Computed values

Q: What does B2GP-PLYP-D3(BJ)//ωB97X-D3(BJ) give for the electron-attachment-induced cleavage of vapor-phase CoH(CO)3 into neutral Co(CO)3 and the atomic hydrogen anion (remark: not checked against measurements; the double hybrid and the other functionals disagree; spin-contaminated)?
A: The thermochemical onset at 0 K is 2.97 eV.